Compound & Symmetry & Functional & Result \\
\hline
IrPtSr$_{2}$Zn$_{6}$ & Fm$\bar{3}$m & r2SCAN & Im ε$_{inter}$ at ħω = 0.5 eV 3.6; Im ε$_{inter}$ at ħω = 0.75 eV 2.9; Im ε$_{inter}$ at ħω = 1 eV 4.0; Im ε$_{inter}$ at ħω = 1.25 eV 4.6; Im ε$_{inter}$ at ħω = 1.5 eV 5.1; Im ε$_{inter}$ at ħω = 2 eV 6.9 \\
D03 Cu$_{3}$Sb & - & r2SCAN & Im ε$_{inter}$ at ħω = 0.5 eV 26; Im ε$_{inter}$ at ħω = 0.75 eV 24; Im ε$_{inter}$ at ħω = 1 eV 36; Im ε$_{inter}$ at ħω = 1.25 eV 43; Im ε$_{inter}$ at ħω = 1.5 eV 33; Im ε$_{inter}$ at ħω = 2 eV 44 \\
Ba2AuIn5 & Cmcm & r2SCAN & Im ε$_{inter}$ at ħω = 3 eV 13; Im ε$_{inter}$ at ħω = 5 eV 3.9 \\
Mg$_{4}$Pd$_{15}$Y & P4/mmm & r2SCAN & Im ε$_{inter}$ at ħω = 3 eV 12; Im ε$_{inter}$ at ħω = 5 eV 5.9 \\
La2AuZn5 & Cmcm & r2SCAN & Im ε$_{inter}$ at ħω = 3 eV 9.2; Im ε$_{inter}$ at ħω = 5 eV 8.4 \\
Rh$_{5}$Ti$_{3}$ & Cmmm & r2SCAN & Im ε$_{inter}$ at ħω = 0.5 eV 60; Im ε$_{inter}$ at ħω = 0.75 eV 43; Im ε$_{inter}$ at ħω = 1 eV 46; Im ε$_{inter}$ at ħω = 1.25 eV 35; Im ε$_{inter}$ at ħω = 1.5 eV 30; Im ε$_{inter}$ at ħω = 2 eV 29 \\
Nb$_{3}$S$_{6}$Sb$_{2}$ & P6$_{3}$/mcm & r2SCAN & Im ε$_{inter}$ at ħω = 0.5 eV 2.0; Im ε$_{inter}$ at ħω = 0.75 eV 5.8; Im ε$_{inter}$ at ħω = 1 eV 6.3; Im ε$_{inter}$ at ħω = 1.25 eV 9.2; Im ε$_{inter}$ at ħω = 1.5 eV 9.5; Im ε$_{inter}$ at ħω = 2 eV 12 \\
Al$_{3}$Pd$_{2}$Sr & Cmcm & r2SCAN & Im ε$_{inter}$ at ħω = 3 eV 11; Im ε$_{inter}$ at ħω = 5 eV 5.8 \\
RuSbSc & P$\bar{6}$2m & r2SCAN & Im ε$_{inter}$ at ħω = 3 eV 17; Im ε$_{inter}$ at ħω = 5 eV 8.1 \\
NbRu & P4/mmm & r2SCAN & Im ε$_{inter}$ at ħω = 3 eV 32; Im ε$_{inter}$ at ħω = 5 eV 17 \\
Cu$_{3}$RhZr$_{4}$ & R$\bar{3}$m & r2SCAN & Im ε$_{inter}$ at ħω = 0.5 eV 107; Im ε$_{inter}$ at ħω = 0.75 eV 68; Im ε$_{inter}$ at ħω = 1 eV 46; Im ε$_{inter}$ at ħω = 1.25 eV 31; Im ε$_{inter}$ at ħω = 1.5 eV 20; Im ε$_{inter}$ at ħω = 2 eV 13 \\
N$_{2}$SbSc$_{4}$Sn & P$\bar{6}$m2 & r2SCAN & Im ε$_{inter}$ at ħω = 3 eV 8.7; Im ε$_{inter}$ at ħω = 5 eV 7.1 \\
Ru2TeSe3 & Pm & r2SCAN+rVV10 & Im ε$_{inter}$ at ħω = 0.5 eV 6.0; Im ε$_{inter}$ at ħω = 0.75 eV 7.4; Im ε$_{inter}$ at ħω = 1 eV 12; Im ε$_{inter}$ at ħω = 1.25 eV 24; Im ε$_{inter}$ at ħω = 1.5 eV 23; Im ε$_{inter}$ at ħω = 2 eV 18 \\
N$_{10}$Sc$_{5}$Zr$_{4}$ & C2/m & r2SCAN & Im ε$_{inter}$ at ħω = 0.5 eV 14; Im ε$_{inter}$ at ħω = 0.75 eV 4.4; Im ε$_{inter}$ at ħω = 1 eV 2.2; Im ε$_{inter}$ at ħω = 1.25 eV 1.5; Im ε$_{inter}$ at ħω = 1.5 eV 1.3; Im ε$_{inter}$ at ħω = 2 eV 1.6 \\
Y2Au4Zn5 & Fmmm & r2SCAN & Im ε$_{inter}$ at ħω = 3 eV 10; Im ε$_{inter}$ at ħω = 5 eV 6.7 \\
Br$_{4}$OOsTl & C2/m & r2SCAN+rVV10 & Im ε$_{inter}$ at ħω = 0.5 eV 34; Im ε$_{inter}$ at ħω = 0.75 eV 12; Im ε$_{inter}$ at ħω = 1 eV 4.8; Im ε$_{inter}$ at ħω = 1.25 eV 3.1; Im ε$_{inter}$ at ħω = 1.5 eV 3.9; Im ε$_{inter}$ at ħω = 2 eV 2.8 \\
AsSnTe$_{3}$ & R3m & r2SCAN+rVV10 & Im ε$_{inter}$ at ħω = 3 eV 20; Im ε$_{inter}$ at ħω = 5 eV 3.2 \\
NbNi$_{4}$Ti$_{5}$ & P4/mmm & r2SCAN & Im ε$_{inter}$ at ħω = 0.5 eV 94; Im ε$_{inter}$ at ħω = 0.75 eV 67; Im ε$_{inter}$ at ħω = 1 eV 51; Im ε$_{inter}$ at ħω = 1.25 eV 34; Im ε$_{inter}$ at ħω = 1.5 eV 23; Im ε$_{inter}$ at ħω = 2 eV 16 \\
CNS$_{2}$Sc$_{4}$ & P$\bar{3}$m1 & r2SCAN & Im ε$_{inter}$ at ħω = 0.5 eV 10; Im ε$_{inter}$ at ħω = 0.75 eV 2.7; Im ε$_{inter}$ at ħω = 1 eV 0.01; Im ε$_{inter}$ at ħω = 1.25 eV 0.06; Im ε$_{inter}$ at ħω = 1.5 eV 1.4; Im ε$_{inter}$ at ħω = 2 eV 7.2 \\
La$_{4}$NSn$_{2}$ & I4/mmm & r2SCAN & Im ε$_{inter}$ at ħω = 3 eV 9.6; Im ε$_{inter}$ at ħω = 5 eV 8.2 \\
IrN$_{2}$Sr$_{2}$ & I4/mmm & r2SCAN & Im ε$_{inter}$ at ħω = 0.5 eV 24; Im ε$_{inter}$ at ħω = 0.75 eV 7.6; Im ε$_{inter}$ at ħω = 1 eV 3.8; Im ε$_{inter}$ at ħω = 1.25 eV 0.94; Im ε$_{inter}$ at ħω = 1.5 eV 3.2; Im ε$_{inter}$ at ħω = 2 eV 3.0 \\
NbTa$_{2}$W$_{5}$ & I4/mmm & r2SCAN & Im ε$_{inter}$ at ħω = 0.5 eV 52; Im ε$_{inter}$ at ħω = 0.75 eV 32; Im ε$_{inter}$ at ħω = 1 eV 25; Im ε$_{inter}$ at ħω = 1.25 eV 26; Im ε$_{inter}$ at ħω = 1.5 eV 28; Im ε$_{inter}$ at ħω = 2 eV 18 \\
DyNiAl2 & Cmcm & r2SCAN & Im ε$_{inter}$ at ħω = 3 eV 11; Im ε$_{inter}$ at ħω = 5 eV 9.2 \\
GeNb$_{8}$Sn$_{2}$ & C2/m & r2SCAN & Im ε$_{inter}$ at ħω = 0.5 eV 62; Im ε$_{inter}$ at ħω = 0.75 eV 54; Im ε$_{inter}$ at ħω = 1 eV 43; Im ε$_{inter}$ at ħω = 1.25 eV 35; Im ε$_{inter}$ at ħω = 1.5 eV 32; Im ε$_{inter}$ at ħω = 2 eV 28 \\